W3MoS7Te (P3m1, No. 156)
functional: LDA
remark: doubtful: it includes the strain energy of another functional's geometry
ΔH_f: -0.88 eV/atom

MgFeRh4Al2 (P4/mmm)
functional: r2SCAN+rVV10
ΔH_f: -0.82 eV/atom

Ni4Ti2HfSb4 (Ama2, No. 40)
functional: r2SCAN
ΔH_f: -0.64 eV/atom

Ag2NaPCl6 (R3, No. 146)
functional: BLYP+D3
remark: doubtful: it includes the strain energy of another functional's geometry
ΔH_f: -1.05 eV/atom

Hf4MgN5 (Immm, No. 71)
functional: rev-vdW-DF2
remark: doubtful: it includes the strain energy of another functional's geometry
ΔH_f: -1.93 eV/atom

Ag12InSn2 (I4/m)
functional: PBEsol
ΔH_f: -0.04 eV/atom

AsSCl (P-1, No. 2)
functional: rVV10
ΔH_f: -0.54 eV/atom

Al2GaSe3 (C2/m, No. 12)
functional: r2SCAN-L
remark: doubtful: it includes the strain energy of another functional's geometry
ΔH_f: -0.76 eV/atom

Zn3Ni4Mg (P4/mmm, No. 123)
functional: MACE-MPA-0 (machine-learned potential)
ΔH_f: -0.23 eV/atom

Ba2HfTaO6 (P4/mmm)
functional: HSE06
remark: doubtful: it includes the strain energy of another functional's geometry
ΔH_f: -3.24 eV/atom

C5H6N2O5 (P-1, No. 2)
functional: LDA
remark: doubtful: it includes the strain energy of another functional's geometry
ΔH_f: -0.89 eV/atom

InPd4Mn2P (R-3m, No. 166)
functional: MACE-MPA-0 (machine-learned potential)
ΔH_f: -0.31 eV/atom

ZrHf3Se3Te5 (P3m1, No. 156)
functional: HSE06+D3(BJ)
ΔH_f: -1.19 eV/atom

In2YNaI6 (R3, No. 146)
functional: r2SCAN-L
remark: doubtful: it includes the strain energy of another functional's geometry
ΔH_f: -1.26 eV/atom

InCu2 (C2/m, No. 12)
functional: r2SCAN
ΔH_f: 0.05 eV/atom
lab value: InCu2 (η, P63/mmc): formation enthalpy -0.0829 eV/atom

SnIrHf (F-43m, No. 216)
functional: RPA@r2SCAN
ΔH_f: -0.73 eV/atom